Simulation summary

| crystal | symmetry | system | method | result |
|---|---|---|---|---|
| YScAu2Cd2 | P4/mmm | +3% biaxial strain in the (110) plane, other dimensions held | AM05 | D(E) averaged from about 0.2 eV below to about 0.2 eV above EF 0.530 states/eV per atom |
| HgPbSe2 | Amm2 | under 2 GPa pressure | r2SCAN+rVV10 | D(E) averaged from about 0.2 eV below to about 0.2 eV above EF 0.251 states/eV per atom; avg. Fermi velocity vF 4.713 10⁵ m/s |